1. orthorhombic FeGe3O8 [Cmmm]: r2SCAN+U volume 10 Å³/atom
2. monoclinic Ba2TcO4 [C2/m]: HSE06 hybrid DFT computed min. direct gap 2.05 eV, mass per unit volume 5.47 g/cm³, energy relative to competing phases 283 meV/atom
3. orthorhombic Tl2NiCoCl6 [Pmc21]: r2SCAN+U+rVV10 volume 24 Å³/atom
4. tetragonal NaAuO [I4/mmm]: HSE06 hybrid DFT computed min. direct gap 2.72 eV
5. monoclinic K2Os3O8 [C2/m]: r2SCAN meta-GGA maximum local moment m_max 0.66 μB, magnetisation μ0M 0.00 T
6. spinel HgIn2S4: HSE06 hybrid DFT computed energy gap 1.5 eV [experiment: band gap = 2.0 eV (spinel, 300 K, direct, optical)]
7. cubic Rh2NbGa [Fm-3m]: r2SCAN meta-GGA E_form -0.6 eV per atom
8. orthorhombic TbPt2Ge [Pnma]: DFT (PBE) (remark: 4f levels left out) computed energy gap 0.0 eV